NaBeInF4 (P2_1/m) / r2SCAN+rVV10 / average Bader charge of Na: 0.90 e / average Bader charge of Be: 1.78 e / average Bader charge of In: 0.91 e / average Bader charge of F: -0.90 e
Li2FeSiO4 (Pmn2_1) / r2SCAN+U / maximum sphere-projected spin moment: 3.34 μB / E(best non-AM order) − E(best AM order): -3.6 meV per magnetic atom